First-principles data

formula; symmetry; system; theory; remark; result
Hf5NbFe4; No. 123; -; PBEsol; -; formation energy from the elements -0.25 eV/atom
YPt2Al3; No. 164; neutral Y on the Pt site, 54 atoms per supercell; r2SCAN+D3(BJ); -; electronic DOS in a window of about ±0.4 eV centered on the Fermi energy 0.346 states/eV per atom
RbKSrCr2O8; No. 160; -; revTPSS; doubtful: it includes the strain energy of another functional's geometry; ΔH_mix relative to K2SrCr2O8 (R-3m) and Rb2SrCr2O8 (R-3m) 2.227 meV/atom
Zr3S4Te2; No. 156; neutral Zr vacancy (site 3 of 3), 36 atoms per supercell; r²SCAN; doubtful: the cell, or its vacuum, may be too small for this result; electronic DOS in a window of about ±0.4 eV centered on the Fermi energy 0.221 states/eV per atom
ordered Mg0.25Cd0.25Hg0.5Se; No. 156; neutral Mg vacancy, relative to the pure elements, supercell of 32 atoms; HSE06; doubtful: it includes the strain energy of another functional's geometry; energy of formation 5.59 eV
C3NH5Br; P-1; sheet, 1 layer; HLE17; -; EA 4.20 eV
La3Ag2; No. 69; -; MACE-MPA-0 (machine-learned potential); -; "C44 20.69 GPa; Poisson's ratio (Voigt–Reuss–Hill average) 0.300; longitudinal sound velocity v_l (polycrystalline) 2.877 km/s; isotropic aggregate V_S 1.538 km/s; Debye temperature from elastic constants 165.2 K"
V2Pt3(110) surface; No. 139; 5.7 Å slab; HSEsol; -; electron work function 5.05 eV
LaIrSiN; P4/nmm; C substituting for N, 1 in 8; HSE06; -; substitutional energy 2.41 eV
NbPd12Sn3; No. 123; neutral Pd vacancy (site 4 of 5), 32 atoms per supercell; r²SCAN; -; electronic DOS in a window of about ±0.4 eV centered on the Fermi energy 0.384 states/eV per atom
Mg3TiCo3Rh; No. 24; -; MACE-MPA-0 (machine-learned potential); -; "isotropic shear modulus μ (Hill approximation) 50.75 GPa; polycrystalline Young's modulus (Hill) 132.8 GPa; highest phonon frequency at q = 0 for the cell used in the calculation 337.1 1/cm; ΔH_mix relative to Mg3TiRh4 (P4/mmm) and Mg3TiCo4 (P4/mmm) 1.695 meV/atom; Poisson's ratio (Voigt–Reuss–Hill average) 0.308; longitudinal sound velocity v_l (polycrystalline) 5.561 km/s"
CeCoGe3; No. 107; -; r²SCAN; -; electronic DOS in a window of about ±0.4 eV centered on the Fermi energy 1.805 states/eV per atom
Ta2O5; No. 59; Al on the Ta site, doped with 25% aluminum; PBEsol+SOC; -; "net spin magnetisation per cell 2 μB; maximum site-projected spin moment 0.841 μB; largest magnitude of the atomic orbital moment μ_L 0.003 μB"
VFePtPd(100) surface; No. 119; 5.6 Å slab; r2SCAN+rVV10; doubtful; "electronic DOS in a window of about ±0.2 eV centered on the Fermi energy 0.934 states/eV per atom; spin polarisation of the electronic states near the Fermi level -17.22 %; maximum site-projected spin moment 3.287 μB"
YAlSn2; No. 123; -; r2SCAN+D3(BJ)-ATM; -; electronic DOS in a window of about ±0.4 eV centered on the Fermi energy 0.431 states/eV per atom
Zr4ZnIn(010) surface; No. 12; 7.8 Å slab; vdW-DF-C09; doubtful: it includes the strain energy of another functional's geometry; specific surface energy 1.97 J/m^2